DFT results

An N atom (in C8H24N4Ta; bonded to 2 C and Ta; one of 3 alike) of the adsorbed product of the step O-H* + Ta(NMe2)5 → O-Ta(NMe2)4* + HNMe2 on amorphous HfO2 with 6.7 OH per nm² (coverage 0.84 per nm²) was studied in PBEsol ΔSCF on r²SCAN+rVV10 geometries (remark: not checked against measurements; one small patch, and a learned potential made the glass; the product may have lower forms), where its N 1s binding energy shift with respect to N bonded to 2 C and Ta in gaseous pentakis(dimethylamido)tantalum, average of 5 such atoms equals -0.19 eV.

An N atom (bonded to 2 Si at 1.73 to 1.74 Å and 1 Ga at 1.88 Å; 2.9 Å from the defect's centre; 1.1 Å into the amorphous Si3N4 from the interface at the Ga face (0001) of GaN) at an N dangling bond (backed by two Si and one Ga) (charge -1; 1.3 Å into the amorphous Si3N4 from the interface at the Ga face (0001) of GaN) in a stack of Si3N4/GaN stack with interfaces on the polar GaN faces was studied in HSE06 ΔSCF (remark: atoms' shifts narrowly missed their lab check; one small model of the interface; includes this model's interface dipole), where its N 1s XPS chemical shift relative to the average binding energy inside defect-free GaN equals -1.04 eV.